Calculated properties

* Pd5Sn (R32), neutral Sn vacancy, 24-atom cell: r²SCAN mean outward shift of the defect site's first shell of neighbours -0.032 Å, largest shift of a host atom 0.033 Å
* CoPdNi2 (Cm), neutral Ni on the Co site, 36-site supercell: r²SCAN mean outward shift of the defect site's first shell of neighbours -0.002 Å, largest shift of a host atom 0.015 Å
* KLuO2 (P6_3/mmc), neutral Lu vacancy, 32-site supercell: GGA-PBEsol mean outward shift of the defect site's first shell of neighbours 0.244 Å, largest shift of a host atom 0.249 Å
* Sc4PtIn3 (P4/mmm), neutral Sc vacancy (12-fold site), 32-site supercell: r²SCAN mean outward shift of the defect site's first shell of neighbours -0.038 Å, largest shift of a host atom 0.063 Å